vacant O site near the junction of SiO2 with the (111) surface of Si, a-SiO2 side, 2.4 Å from interface 1, site with 2 Si nearest neighbors; TASK (remark: one site in one model; one charge is only metastable; the carrier is trapped on other atoms nearby; its rebonding leaves an atom further out short of a bond; the same calculation in HSE06 missed its lab check); ε(+2/+1) − E_VBM, Si: -0.27 eV; ε(+1/0) − E_VBM, Si: -1.65 eV